Computed values

We ran r²SCAN on Ti6C5 in C2/m and found that its high-frequency edge of the phonon DOS is 725 1/cm, its average phonon frequency ⟨ω⟩ is 431 1/cm, its Debye temperature from the first moment of the phonon density of states is 828 K, its widest gap in the phonon density of states is 80 1/cm, its ZPE is 80.2 meV/atom and its specific heat cv at 298 K is 0.551 J/(g K).